The step edge parallel to [-111] between (211) terraces of cubic Mo (No. 229) (unreconstructed, monatomic height) was studied in DFT (PBEsol) (remark: not checked against measurements; not resolved from the numerical error), where its step-step repulsion coefficient A (in an energy per length of A/w² for terraces of width w) equals -252 meV Å.

Within LDA on rescaled PBEsol geometries, the B step edge (close-packed, triangular microfacet) on the (111) face of cubic Al (No. 225) (unreconstructed, monatomic height) (remark: not checked against measurements; not resolved from the numerical error) is found to have a step-step repulsion coefficient A (in an energy per length of A/w² for terraces of width w) of -200 meV Å.

The step edge parallel to [1-11] between (110) terraces of cubic RuAl (No. 221) (unreconstructed, monatomic height) was studied in r²SCAN+rVV10 on rescaled PBEsol geometries (remark: not checked against measurements; run without spin, though a magnetic state lies lower; not resolved from the numerical error), where its step-step repulsion coefficient A (in an energy per length of A/w² for terraces of width w) equals -170 meV Å.

Within DFT (PBEsol), the step edge parallel to [001] between (110) terraces of cubic Cu (No. 225) (unreconstructed, monatomic height) (remark: not checked against measurements; not resolved from the numerical error) is found to have a step-step repulsion coefficient A (in an energy per length of A/w² for terraces of width w) of 25 meV Å.